Calculated properties

compound; symmetry; functional; bulk modulus K [GPa]
HfZrN2; Pmmn, no. 59; MACE-MPA-0 (machine-learned potential); 250
Rb4TeSSe4; Cm; GGA-PBEsol; 16
BaCuCrAs2; I-4m2, no. 119; GGA-PBEsol; 63
La2PtPd2; Immm, no. 71; MACE-MPA-0 (machine-learned potential); 73